First-principles data

cubic Y2O3 [Ia-3], Ti_Y center, most stable configuration of each charge state by r2SCAN (remark: not checked against measurements) => (0/-) charge transition level above the VBM 4.54 eV, rate of change with pressure of E_T − E_V for the (0/-1) level 41 meV/GPa, linear pressure coefficient of E_CBM − ε(0/-1) -14 meV/GPa
β-Ga2O3 (C2/m) with S on 1.11% of the O sites (6.3×10²⁰ cm⁻³), periodic array of neutral dopants, site beside 3 Ga (1 of them tetrahedral), at the undoped r2SCAN lattice, no spin-orbit coupling by r2SCAN (remark: not checked against measurements) => energy shift upon doping of the lowest component of the split valence band maximum -0.031 eV, lowest-sublevel spectral weight of the split valence band edge E_v 73 %, dopant-induced energy shift of the second-lowest-lying state split from the valence-band edge 0.405 eV, Bloch spectral weight of the second level of the split VBM in order of increasing energy 14 %
wurtzite ZnO(10-10) fluorinated to 11.9 F/nm², surface Zn atom (bonded to 2 F and 2 O, and to Cl of the adsorbate; 1.2 Å below the adsorbate-free surface's top heavy atom) beside reacted AlCl3 (split into AlCl2 (on F and O) and Cl (on Zn)), adsorbate coverage of 0.75 per nm² by PBEsol ΔSCF on r2SCAN+rVV10 geometries (remark: its lab check passed, but had no case like this; the surface is metastable, as it has a lower form; its calibration, in a metal, may not carry over; other products may be lower) => Zn 2p3/2 binding energy (referenced to the vacuum level of the adsorbate-free surface, calibrated to one measured line) 1028.10 eV
AlN, vanadium incorporated on the Al sublattice, charge +1, spin 1/2, about Cs symmetry, nucleus: N with 1 V at 1.87 Å and 3 Al at 1.92 to 1.96 Å, 1.87 Å from the atom with the most spin by HSE06 (remark: sensitive to the k-mesh) => smallest-magnitude principal value of the ¹⁴N hyperfine tensor -1.92 MHz, principal component of A(¹⁴N) with the second-largest magnitude -4.94 MHz, principal ¹⁴N hyperfine coupling constant of largest magnitude -5.68 MHz, core-polarization contribution to the ¹⁴N isotropic hyperfine coupling constant 1.05 MHz
amorphous GaZnO_x (Ga/Zn = 5/1), O atom (of those within 4 Å) whose 1s level changes most at an O vacancy holding two H (charge 0) by LAK on r2SCAN geometries (remark: such values missed their lab check; a learned potential made the glass; some sites include a lasting rearrangement of the glass) => mean abs(C_Q) of ¹⁷O over 8 sites 5.17 MHz, minimum absolute nuclear quadrupole coupling constant C_Q of oxygen-17 among 8 sites 3.83 MHz, ¹⁷O C_Q magnitude (max of 8 sites) 6.76 MHz, standard deviation (1σ) of the magnitude of the ¹⁷O quadrupolar coupling constant C_Q over 8 sites 0.83 MHz
amorphous-phase In2O3, defect-free quenched configuration #7 by LAK ΔSCF on r2SCAN geometries (remark: such values missed their lab check; a learned potential made the glass) => change in the site-averaged binding-energy spacing ΔE_B(O 1s − In 3d) on going from crystalline In2O3 to the sample -0.14 eV
bulk CaF2 [Fm-3m], etch reaction CaF2(s) + 2 HNMe2(g) → Ca(NMe2)2(g) + 2 HF(g) by rev-vdW-DF2//r2SCAN+rVV10 (remark: only r2SCAN+rVV10 has a lab check's verdict) => overall reaction energy per atom removed 7.40 eV
amorphous SiO2 with 4.1 OH per nm², band of the O-H stretch of OH bonded to Si (one mode per cell) at the reacting site after the step O-H* + O-HfI3* → (O)2HfI2* + HI (earlier: HfI4 binds at O-H and loses I as HI), 1.5 nm² cell by rev-vdW-DF2 (remark: such values missed their lab check in r2SCAN+rVV10; one small patch, and a learned potential made the glass; the product may have lower forms) => wave number (harmonic) 3653 1/cm